Calculated properties

Crystal, Symmetry, System, Functional, Remark, Result
rhombohedral GeTe, No. 160, "polar rhombohedral structure, in compression along [10-10], other stresses relaxed", r²SCAN, past the first instability in r2SCAN, smallest eigenvalue ρv² of the acoustic tensor under 10% compressive strain -0.4 GPa; smallest eigenvalue ρv² of the acoustic tensor under 16% compressive strain -3.0 GPa; smallest eigenvalue ρv² of the acoustic tensor under 21% compressive strain -4.7 GPa
"clean Si(111)(2×2), adatom–rest-atom model", -, "O atom (bonded to C, and to Si of the surface) of intact adsorbed acetic acid, areal coverage of 0.65 per square nanometer", HSE06 ΔSCF on r2SCAN+rVV10 geometries, "not checked against measurements; the real surface's full reconstruction is left out; at best metastable, as a reacted form is lower; a bond of the surface opens", O 1s core-level shift (CLS) from the line of O bound to C in gas-phase AcOH -2.12 eV
monoclinic HfO2, -, "Ca-for-Hf substitution neighboring an O monovacancy, at the O site with 3 Hf neighbors (average distance 2.08 Å), spin moment 1 μB in the +1 charge state and 0 μB in the 0 charge state", HSE06 + one-dimensional multiphonon theory, "one charge is never the lowest (negative U); the host also self-traps holes; from an extrapolated curve; near or past the s-wave limit, so it only shows fast capture; such values missed their lab check badly, and real capture can be far faster", "direct multiphonon-emission cross section for valence-band hole capture at room temperature, q = 0 7e-15 cm²; direct multiphonon-emission cross section for valence-band hole capture at 150 K, q = 0 5.2e-15 cm²; direct multiphonon-emission cross section for valence-band hole capture at 450 K, q = 0 8.4e-15 cm²; hole trapping coefficient at room temperature via direct multiphonon emission, trap charge state 0 prior to capture 4.6e-08 cm³/s; Ea of the hole-capture cross-section σp(T) around 300 K (initial charge state q = 0) 0.01 eV"
reaction 7/2 [Al(N(CH3)2)3]2(g) + ZrBr4(g) → ZrAl3(s) + 4 Al(N(CH3)2)2Br(g) + 13 CH3NCH2(g) + 13/2 H2(g), -, -, rev-vdW-DF2, "this method missed its lab check, putting depositions too far uphill", "electronic energy change of the reaction, ΔE 24.55 eV; Gibbs free energy change at 200 °C for gaseous reactants and products each at 1 bar 7.38 eV; Gibbs free energy change at 300 °C for gaseous reactants and products each at 1 bar 4.33 eV; Gibbs free energy change at 400 °C for gaseous reactants and products each at 1 bar 1.26 eV"
amorphous InGaZnO4, -, "In atom (bonded to 6 O; 3.92 Å from the defect) at an O vacancy (charge +2; the missing O was bonded to 2 Ga and 1 Zn; nearest metals Zn at 2.1 Å, Ga at 2.4 Å, Zn at 2.9 Å, Ga at 2.9 Å and In at 3.1 Å)", r²SCAN, "not checked against measurements; a learned potential made the glass; without the cell's charged background, about 0.2 eV higher per unit of positive charge; with the core hole its sign may differ", "ΔEB(In 1s, initial state) with respect to the pristine-film In average -0.43 eV; initial-state In 1s core-level shift (CLS) from the same atom's binding energy in the pristine structure 0.04 eV"
hexagonal La2O3, P-3m1, "Al on La's site next to interstitial H, charge 0, spin 1/2, about C1 symmetry, nucleus: La with 7 O at 2.33 to 2.92 Å, 3.74 Å from the atom with the most spin", HSE06, this charge is never the stable one; the cell is far too small for this state; the isotropic part lacks core polarization, ¹³⁹La isotropic hyperfine coupling constant 53.7 MHz; axial component T of the ¹³⁹La A-tensor (A∥ = a_iso + 2T) 5.20 MHz
a-In2O3, -, "O atom (bonded to 3 In; 2.57 Å from the defect) at an O vacancy holding two H (charge 0; as two H on metals; the missing O was bonded to 4 In; nearest metals In at 2.0 Å, In at 2.2 Å, In at 2.3 Å, In at 2.4 Å and In at 3.3 Å)", HSE06 on r2SCAN geometries, such values missed their lab check; a learned potential made the glass, ¹⁷O QCC (C_Q) 6.16 MHz
β-Ga2O3, -, "C-for-O substitution neighboring a Ca-for-Ga substitution, lowest-energy configuration for each charge state", r²SCAN, the pair may not be bound; the supercell may bias an open shell's anisotropy; not checked against measurements, "lowest principal value of the defect elastic dipole, q = -2, Fermi energy at the valence-band maximum (expansion positive) 22.0 eV; elastic dipole tensor, middle principal component, q = -2, EF at VBM, positive if the defect expands the lattice 25.6 eV; maximum principal elastic dipole, charge -2, EF − E_VBM = 0 (positive for expansion) 26.9 eV"
restructured form of amorphous SiO2 with F, -, "one impact of a neutral 5 eV O atom, vertical incidence, aimed 0.1 Å from the highest Si, line passing 0.89 Å from an F at z = +0.8 Å and 0.10 Å from an Si at z = −0.4 Å (z up from the top), slab 0 K", r²SCAN, "not checked against measurements; one trajectory, not a mean; a learned potential made the glass", "ΔE_lasting = E(relaxed slab with O) + E(whatever left it, at rest) − E(untouched slab) − E(free O) -0.97 eV"
wurtzite GaN, P63mc, "Si on Ga's site next to Zn on Ga's site, in its lowest form at each charge", HSE06, not checked against measurements, "V_rel (q = 0) -3.9 Å³; biaxial strain coefficient of the formation energy, (001) plane, tensile strain positive, charge state q = 0 69 meV/%; strain derivative of the defect formation energy for uniaxial stress along [100] (tensile strain positive), charge state 0, minimum over defect orientations 16 meV/%; strain sensitivity of the defect formation energy under [100] uniaxial tensile stress, signed maximum over orientations (q = 0) 27 meV/%"
amorphous Ga-Zn oxide (Ga:Zn = 1:1), -, "Zn atom (bonded to 4 O; 2.42 Å from the defect) at interstitial H (charge +1; as a hydroxyl; nearest metals Zn at 2.4 Å, Zn at 2.4 Å, Zn at 2.6 Å, Ga at 2.7 Å and Zn at 2.7 Å)", r²SCAN, "not checked against measurements; a learned potential made the glass; includes a lasting rearrangement of the glass; without the cell's charged background, about 0.2 eV higher per unit of positive charge; with the core hole its sign may differ", "ΔEB(Zn 1s, initial state) with respect to the pristine-film Zn average 0.03 eV; initial-state Zn 1s core-level shift (CLS) from the same atom's binding energy in the pristine structure -0.01 eV"
Rh_2 on clean monoclinic ZrO2(-111), -, most favorable lying-down configuration, r2SCAN+rVV10, -, "r_min(Rh-Rh) within the cluster 2.60 Å; shortest interatomic distance to O in the surface 1.98 Å; Bader net charge on the supported cluster (positive = electron-deficient) 0.05 e; net Hirshfeld spin moment of the cluster 0.0 μB; E_adh, frozen free-cluster reference (positive = bound) 4.72 eV"
cubic SiC, No. 216, "interstitial Li at the C core of the 30° Shockley partial, Burgers vector 1/6⟨112⟩, line along ⟨110⟩, glide plane (111), core structure: glide set, with its core atoms paired along the line, one defect per 12.3 Å of line", HSE06 on r2SCAN geometries, not checked against measurements, "stable q (core site, EF − EV = Eg/2) 1 e; thermodynamically stable defect charge state in bulk, midgap Fermi level 1 e; core-site defect level (+1/-1) above bulk Ev 1.60 eV"
GaSb, F-43m, "under a constant hydrostatic tension of 2 GPa, in tension along [100], other stresses relaxed, stress and strain counted from the hydrostatic state", r²SCAN, -, true stress in tension at 15% strain 8.69 GPa; true stress in tension at 17.5% strain 9.72 GPa; true stress in tension at 20% strain 10.5 GPa; true stress in tension at 22.5% strain 11.1 GPa; true stress in tension at 25% strain 11.6 GPa; true stress in tension at 27.5% strain 11.9 GPa
(CH3)2NNH2 adsorbed on Mo(110) with an Cl precoverage of 8.0 nm⁻², -, supercell area of 1.12 nm², RPBE//rev-vdW-DF2, "the same calculation in rev-vdW-DF2 missed its lab check on clean surfaces; the layer rearranges into a higher form than its reference, and a lower one may exist", "surface binding energy of the adsorbate, Eb (negative if bound) 0.75 eV; ΔE_ads relative to the clean surface (positive = weaker adsorption) 1.37 eV"
"SiI2/Mo3Si(110) (Si-terminated, Si precoverage 11.8 nm⁻²)", -, supercell area of 1.35 nm², optB88-vdW//rev-vdW-DF2, the same calculation in rev-vdW-DF2 missed its lab check on clean surfaces; the surface itself rearranges; an adsorbed state may be short-lived, "surface binding energy of the adsorbate, Eb (negative if bound) -2.33 eV; ΔE_ads relative to the clean surface (positive = weaker adsorption) 0.56 eV"
AlN, -, "interstitial Ti, charge state +2, 2 unpaired electrons, free-carrier scattering neglected, defect concentration 1 × 10²⁰ cm⁻³, directionally averaged", r2SCAN + T-matrix and Boltzmann transport, this method missed its lab check on dopants that give free carriers; the defect's scattering is probably a little low; leaves out scattering by the defect's spin or reorientation, lattice thermal conductivity at room temperature with defect scattering from force-constant changes only (defect mass neglected) 180 W/m·K
freestanding (110)-oriented rutile SnO2 (P42/mnm) film 6 cation layers thick, -, "1 Ti_Sn in a bare 2×1 cell of 43 Å², dopants in the first subsurface cation layer", r2SCAN+rVV10, not checked against measurements, "mean change on doping in the bond vectors of cation layer 1, counted from the face near the dopants 0.02 Å; mean change on doping in the bond vectors of cation layer 2, counted from the face near the dopants 0.05 Å; mean change on doping in the bond vectors of cation layer 3, counted from the face near the dopants 0.03 Å; mean change on doping in the bond vectors of cation layer 4, counted from the face near the dopants 0.01 Å; mean change on doping in the bond vectors of cation layer 5, counted from the face near the dopants 0.00 Å; mean change on doping in the bond vectors of cation layer 6, counted from the face near the dopants 0.00 Å"
the reaction Ru(chd)(CO)3* → Ru(cyclo[CH2CHCHCHCHCH])(CO)3* + H* on Ru(10-11), -, "chd: 1,3-cyclohexadiene", harmonic transition-state theory on r2SCAN+rVV10//rev-vdW-DF2, "the same calculation in rev-vdW-DF2 missed its lab check on barriers; an adsorbate's ring lies on the surface, and has nearly left its metal", "300 °C reverse rate constant per site at unit coverages, log10(k/s⁻¹) 2.3"
vertical stack of monolayer ZrS2 (top) and polar monolayer CuBiP2S6 (bottom), -, "cells: √3×√3 on 1×1, rotation: 30°, strained to fit: polar layer, its dipole: away from ZrS2, its contact side: without Cu", HSE06 on r2SCAN+rVV10 geometries, not checked against measurements, Ev(ZrS2) − Ev(polar layer) -0.262 eV; ZrS2 VBM with respect to the vacuum level below the polar layer -6.811 eV; ΔEC (ZrS2 − polar layer) -1.158 eV; ZrS2 CB edge vs. vacuum below the polar layer -4.786 eV
Si at the Σ13 (510)[001] symmetric tilt grain boundary in fcc Cu, -, one solute atom per 0.98 nm², r²SCAN, only its sign was checked against measurements, "change in ideal work of separation per segregant atom, Rice-Wang thermodynamic model, segregant remaining at its as-fractured site (negative if embrittling) -0.08 eV; W_sep(segregated) − W_sep(clean), as-cleaved solute position -0.01 J/m^2"
the aqueous cleavage of the Si-N bond of Si(CH3)3-NHSiH3 (a cluster model of SiCN) by H2F3⁻, -, "3 further explicit waters, etchant at 1 mol/L, direct path with no adduct", ωB97M-V/C-PCM//B3LYP-D4, this method missed its lab check, "complexation free energy at 25 °C (reactant complex minus separated reactants) 42.5 kJ mol⁻¹; transition-state free energy relative to infinitely separated reactants at 25 °C (Si–F bond forms as Si–N bond breaks, with H transfer) 75.1 kJ mol⁻¹; ΔG(separated reactants → product complex) at 25 °C 12.4 kJ mol⁻¹"
hydroxyl-terminated bixbyite Y2O3(111) with 3.1 bridging OH groups per square nanometer, -, "band of the O-H stretch of OH bonded to three Y (one mode per cell) at the reacting site after the step O-H* + MoO2Cl2 → O-MoO2Cl* + HCl, 1.9 nm² surface cell", rev-vdW-DF2, not checked against measurements; the product may have lower forms, infrared band strength per cell for out-of-plane polarisation 17 km/mol
adsorbate-free Pd(111) surface, -, "ordered monolayer of the amine C6H7N (R-NH2 → RNH2*, R = phenyl), coverage 5.09 molecules nm⁻², 2 per surface cell", rev-vdW-DF2, "this kind of calculation missed its lab check; r2SCAN+rVV10's magnetism here may be an artefact; such changes were mostly too negative; not every molecule is bonded to the surface; without spin, though the layer may be magnetic", overlayer-induced change in work function ΔW -1.81 eV
amorphous InGaZnO4 with one added Ir atom, -, "charge +3, Fermi level at the gap centre, ⟨lowest-energy site⟩ averaged over the simulation cells", r²SCAN, not checked against measurements; a learned potential made the glass; charge or spin leaves the guest in some cells, insertion energy relative to bulk Ir 0.42 eV; solution energy with a gas-phase Ir atom as reference -6.68 eV
reaction Ir(acac)3(g) + 3 chd(g) → Ir(s) + 7/2 C6H6(g) + 6 CH3CHO(g), -, "acac: acetylacetonate, chd: 1,3-cyclohexadiene", RPBE//rev-vdW-DF2, "this method missed its lab check, putting depositions too far uphill", "electronic energy change of the reaction, ΔE -1.28 eV; Gibbs free energy change at 200 °C for gaseous reactants and products each at 1 bar -6.26 eV; Gibbs free energy change at 300 °C for gaseous reactants and products each at 1 bar -7.18 eV; Gibbs free energy change at 400 °C for gaseous reactants and products each at 1 bar -8.10 eV"
non-crystalline In–Ga–Zn oxide with [In]:[Ga]:[Zn] = 3:1:1, -, "In atom (bonded to 5 O; 3.48 Å from the defect) at an O vacancy (charge 0; the missing O was bonded to 1 In and 2 Ga; nearest metals In at 1.5 Å, Ga at 1.6 Å, Ga at 2.4 Å, Zn at 2.7 Å and In at 3.4 Å)", LAK on r2SCAN geometries, "such values missed their lab check, which had only other elements; a learned potential made the glass", ¹¹⁵In nuclear quadrupole coupling constant (C_Q) -232 MHz
the aqueous cleavage of the Si-Ge bond of SiH2(OH)-GeH3 (a cluster model of SiGe) by acid hydrolysis with H3O⁺, -, "3 further explicit waters, etchant at 1 mol/L, direct path with no adduct", ωB97M-V/SMD//B3LYP-D4, "this method missed its lab check; probably too high, as the hydronium must stay beside the bond", "relative electronic energy of the pre-reactive complex (separated reactants set to zero) -32.0 kJ mol⁻¹; electronic energy of the first transition state relative to the separated reactants (Si-O forms, Si-Ge breaks and H transfer) 67.5 kJ/mol; ΔEel(INT, bond cleaved, new group on the central atom) vs. separated reactants 48.5 kJ mol⁻¹; electronic energy of TS2 (2 H transfers) relative to the separated reactants 56.8 kJ mol⁻¹; electronic energy of the product complex relative to the isolated reactants -104.5 kJ mol⁻¹"
non-crystalline In–Ga–Zn oxide with [In]:[Ga]:[Zn] = 3:1:2, -, "O atom (bonded to 3 In and 1 Zn; 3.09 Å from the defect) at interstitial H (charge -1; as H on metal; nearest metals Zn at 1.6 Å, Zn at 1.8 Å, Zn at 3.0 Å, Zn at 3.6 Å and Ga at 3.7 Å)", r²SCAN, such values missed their lab check; a learned potential made the glass; usually not the lowest form at this charge; includes a lasting rearrangement of the glass, ¹⁷O QCC (C_Q) -2.25 MHz; EFG asymmetry parameter η 0.55
gas-phase reaction SiH2ClN(CH3)2 + HCl → SiHCl2N(CH3)2 + H2, -, -, r2SCAN-D4//ωB97X-D3(BJ), the same calculation in ωB97M-V missed its lab check on activation energies, activation enthalpy ΔH‡ at 298 K for the singlet pathway from isolated reactants 106.0 kJ mol⁻¹
reaction TiI4* → TiI3* + I* on Al-terminated γ-TiAl(110) precovered with 3.7 CH3CH(CH2)CH3 per nm², -, supercell area of 1.37 nm², r2SCAN+rVV10//rev-vdW-DF2, "the same calculation in rev-vdW-DF2 missed its lab check on clean surfaces' barriers; the surface itself rearranges; the energy of spin polarization is rev-vdW-DF2's; the layer rearranges into a higher form than its reference, and a lower one may exist; may include a further rebuilding of the surface; the slab's lower magnetic state isn't used; DFT didn't follow the whole path", transition-state energy referenced to the vapor-phase reactant 0.40 eV
"otherwise clean Ge(001)-2×1, strained by −1.5% in its plane", -, "reaction GeH3* → GeH2* + H* (decomposition of an adsorbed fragment; the group's H moves to a surface Ge atom that is three or more bonds from its site) at the two atoms of one dimer (Ge-GeH3 and Ge-H), 2.48 nm² cell", HSE06-D3(BJ)//r2SCAN+rVV10, not checked against measurements, energy of reaction 0.60 eV; reaction energy for forming the product at the most favourable site found -0.39 eV